Simulation summary

According to DFT (PBEsol), Fr3CsPt2H4 (space group Amm2) has a lowest Γ-point phonon frequency excluding acoustic modes (imaginary reported as negative) of 20.32 cm⁻¹.
At the PET-OMAD-S (machine-learned potential) level, Sc3Sb2Se (space group Immm) (-3.6% uniaxial strain along [100], other dimensions held) shows a lowest Γ-point phonon frequency excluding acoustic modes (imaginary reported as negative) of 42.54 cm⁻¹.
At the HSE06 hybrid DFT level, orthorhombic ZrNb2C2 (space group No. 71) shows a lowest Γ-point phonon frequency excluding acoustic modes (imaginary reported as negative) of 174.9 cm⁻¹.
According to PET-OMat-S+D3(BJ) (machine-learned potential), CdPbSeTe (space group P3m1) (at 1.5 GPa) has a lowest Γ-point phonon frequency excluding acoustic modes (imaginary reported as negative) of 17.50 cm⁻¹.